Calculated properties

- Au2Cs3P2Rb (space group Pm, monoclinic): r2SCAN+SOC theoretical energy gap 0.88 eV
- AlAsIn2P2 (space group P-3m1, trigonal): PBEsol+D3 theoretical energy gap 0.00 eV
- ordered Hf0.25Zr0.75Pd2 (space group Immm, orthorhombic): PBEsol formation energy from the elements -0.78 eV per atom
- OsBiSb (space group Pmn21): TASK hole eff. mass (directional harmonic avg.) 0.417 m_0